{"formula": "gas-phase dissociative electron attachment e⁻ + ZrEt4 → ZrEt3 + C2H5⁻", "xc": "PBE0-D3(BJ)//ωB97X-D3(BJ)", "remark": "not checked against measurements", "reaction threshold energy from thermochemistry at 0 K [eV]": 3.22}
{"formula": "MgO", "sg": "Fm-3m", "case": "B on Mg's site next to F on O's site, charge +1, Cs symmetry, local vibrational mode: the 2nd highest of 3", "xc": "r²SCAN", "remark": "its lab check passed, but had no case like this", "harmonic vibrational frequency shift on substituting ¹⁰B for the defect's ¹¹B [cm⁻¹]": 24.0}
{"formula": "gaseous Sn(OH)(Me-amd)", "case": "name: (N,N'-dimethylacetamidinato)(hydroxo)tin", "xc": "r2SCAN-D4//ωB97X-D3(BJ)", "remark": "not checked against measurements", "first vertical ionization energy [eV]": 7.71, "adiabatic ionization energy (AIE) [eV]": 7.23, "adiabatic EA with rearrangement of the anion [eV]": 0.29, "anion vertical detachment energy (after anion rearrangement) [eV]": 1.34}
{"formula": "Mg-doped InGaZnO4 (R3m, 25% of Zn sites substituted, 3.1×10²¹ cm⁻³)", "case": "crystal with separate Ga and Zn layers, neutral dopants in a periodic supercell, undoped r2SCAN lattice parameters, without SOC", "xc": "LAK on r2SCAN geometries", "remark": "not checked against measurements", "conduction band velocity normalized to the undoped band's at the level one electron per dopant would reach (corrected for the dopant array's band folding)": 1, "spectral weight retained by the unfolded CB at the energy that one electron per dopant would fill it to [%]": 99, "proportion of conduction-band wavefunction weight on Mg sites at EF assuming one electron per dopant [%]": 0.5, "pre-doping CB weight on the replaced atom at EF for 1 e⁻ per dopant [%]": 2.0}
{"formula": "breaking of the Si-O bond in a cluster model of SiO2, Si(OH)3-OSiH3, on reaction with HF2⁻ in the aqueous phase", "case": "1 further explicit water, etchant at 1 mol/L, associative path", "xc": "ωB97M-V/C-PCM//B3LYP-D4", "remark": "this method missed its lab check; the change with temperature is unreliable; with so few waters the separated reactants lie too high, so the etchant seems too reactive", "base-10 logarithm of the per-bond Eyring rate in s⁻¹ at 80 °C and an etchant concentration of 1 mol L⁻¹": 5.3}
{"formula": "cubic NiSc", "sg": "Pm-3m, no. 221", "xc": "HSE06", "remark": "not checked against measurements; this method has a lower state, which isn't used", "ρλ at constant λ [×10⁻¹⁶ Ω m²]": 7.19}
{"formula": "gas-phase dissociation In(dmp) → In + dmp", "case": "dmp: 3-dimethylaminopropyl", "xc": "ωB97M-V//ωB97X-D3(BJ)", "remark": "not checked against measurements", "dissociation energy at 0 K [eV]": 2.46}
{"formula": "gas-phase reaction Hf(MeCp)2(CH3)2 + cyclo[OSiH2OSiH2] → Hf(OSiH2OSiH2CH3)(MeCp)2(CH3)", "case": "second reactant: a molecular model of a siloxane ring of two Si; surface modeled: silica", "xc": "transition-state theory with Eckart tunneling on r2SCAN-D4//ωB97X-D3(BJ)", "remark": "not checked against measurements; overstated, as the saddle lies below the reactants", "log10 k_HPL at 100 °C (k in cm³/molecule/s)": -18.3, "log10 k_HPL at 200 °C (k in cm³/molecule/s)": -18.0, "log10 k_HPL at 300 °C (k in cm³/molecule/s)": -17.7, "log10 k_HPL at 400 °C (k in cm³/molecule/s)": -17.5}
{"formula": "a-WO3 with 4.1 OH/nm² (W native oxide model)", "case": "reaction O-H* + Ru(acac)2(CO)2 → O-Ru(acac)(CO)2* + Hacac (Ru(acac)2(CO)2 = bis(acetylacetonato)dicarbonylruthenium), 1.46 nm² supercell, gas pressure 10 Pa", "xc": "transition-state theory on ωB97M-V//r2SCAN+rVV10", "remark": "not checked against measurements; one patch of a glass that a learned potential made", "kB T² d ln k_des/dT for the gaseous product at 250 °C [eV]": 0.89, "log10 k_des (k_des in s⁻¹) for the gaseous product at 250 °C": 10.1}
{"formula": "C interstitial at the asymmetric Σ75 (3 -4 0)/(2 -11 10) grain boundary in fcc Cu (misorientation 52.2°)", "case": "position 50 in the MLIP stability order of 70 sites (most stable = 1), coverage of 1.04 solute atoms per nm²", "xc": "r²SCAN", "remark": "not checked against measurements", "energy of segregation from the most favorable bulk Cu site (negative for exothermic segregation) [eV]": -0.30}
{"formula": "the aqueous cleavage of the Si-H bond of Si(GeH3)3-H (a cluster model of SiGe) by HF", "case": "3 further explicit waters, etchant at 1 mol/L, associative path", "xc": "ωB97M-V/SMD//B3LYP-D4", "remark": "this method missed its lab check; in ωB97M-V/SMD it lies below a neighboring minimum, so is no barrier from that side", "free energy of activation from the separated reactants to the first transition state at 25 °C (Si–F bond formation with 2 hydrogen transfers) [kJ mol⁻¹]": 79.6}
{"formula": "free-standing (011) slab of polar orthorhombic (Pca21) ZrO2 with 8 cation layers", "case": "polar axis along c, under -3% biaxial strain, 1 OH⁻ adsorbed on the positive surface and 1 H⁺ on the negative surface per 36 Å² cell", "xc": "r2SCAN on r2SCAN+rVV10 geometries", "remark": "not checked against measurements; it may have no barrier to the lower form; sensitive to the arrangement of H; only metastable", "E_vac at the face with positive polarisation charge referenced to E_vac at the face with negative polarisation charge [eV]": 1.03}
{"formula": "α-quartz SiO2(0001) with 9.7 F per nm²", "case": "band of the Si-F stretch of F bonded to Si (the higher in wavenumber of 2 such; one mode per cell), 1.4 nm² cell", "xc": "rev-vdW-DF2", "remark": "such values missed their lab check in r2SCAN+rVV10", "harmonic vibrational wavenumber ν̃ [cm⁻¹]": 964}
{"formula": "V_O defect in the interface region of a-SiO2 on a-InGaZnO4", "case": "0.8 Å into the amorphous InGaZnO4 from interface 1, total charge +2, reaction: among the atoms of H in the O vacancy + H on a nearby anion, a step that breaks In-O, Zn-O, Zn-O, O-H and Si-H and forms Ga-O, In-O, Zn-O, O-H and Si-H", "xc": "r2SCAN + harmonic transition-state theory", "remark": "one path at one site in one model; a more direct path may be much lower; more than one step, with one saddle converged; only H's modes are counted; no tunnelling; not checked against measurements", "H/D KIE for the reverse step at 125 °C": 1.3, "H/D KIE for the reverse step at 400 °C": 1.3}
{"formula": "amorphous mixed oxide of indium, gallium and zinc in the atomic proportions 5:1:6", "case": "In atom (bonded to 5 O; to 6 O without the defect; 2.24 Å from the defect) at an O vacancy (charge +2; the missing O was bonded to 4 In; nearest metals In at 1.8 Å, In at 2.2 Å, In at 2.2 Å, In at 2.8 Å and In at 3.6 Å)", "xc": "HSE06 on r2SCAN geometries", "remark": "such values missed their lab check, which had only other elements; a learned potential made the glass; includes a lasting rearrangement of the glass", "¹¹⁵In NMR quadrupolar coupling parameter C_Q [MHz]": -234}
{"formula": "polar dissociation of an isolated SiF4(NH3) molecule to SiF4⁻ and NH3⁺ by electron impact", "xc": "CCSD(T)//ωB97X-D3(BJ)", "remark": "not checked against measurements", "reaction threshold energy from thermochemistry at 0 K [eV]": 10.90}